With CCSD(T) at the basis limit, we obtain for the insertion of GaH into H3Ge-NHSiH3 a complex binding energy of 40.69 kJ mol⁻¹, an energy of the insertion transition state relative to the free reactants of 54.30 kJ mol⁻¹ and an energy change of the reaction of -151.84 kJ mol⁻¹.

With OrbMol (a learned potential, on PBE0 structures), we obtain for P(OH) insertion into H₃Si-Br a complex binding energy of 11.37 kJ mol⁻¹, an energy of the insertion transition state relative to the free reactants of -17.70 kJ mol⁻¹ and an energy change of the reaction of -185.75 kJ mol⁻¹.

With OrbMol (a learned potential, on PBE0 structures), we obtain for the insertion of InF into H3Si-I a complex binding energy of 28.67 kJ mol⁻¹, an energy of the insertion transition state relative to the free reactants of 119.42 kJ mol⁻¹ and an energy change of the reaction of -11.84 kJ mol⁻¹.

Calculations on the insertion of SiHF into H3Si-Cl with ωB97M-V (PySCF) yield a complex binding energy of 22.54 kJ mol⁻¹, an energy of the insertion transition state relative to the free reactants of 13.15 kJ mol⁻¹ and an energy change of the reaction of -186.29 kJ mol⁻¹.